tetragonal Sr₂CoVAsO₃(001) surface in P4/nmm, slab: large by r²SCAN -> E_ads(H) from r2SCAN 0.47 eV
orthorhombic Ni₇Pt₄Te (nickel platinum telluride) in Immm, (001) facet by r²SCAN -> E_ads(H) from r2SCAN 0.36 eV, r2SCAN-calculated adsorption energy E_ads for CO -0.19 eV, difference in adsorption energy (H minus CO) at the r2SCAN level 0.55 eV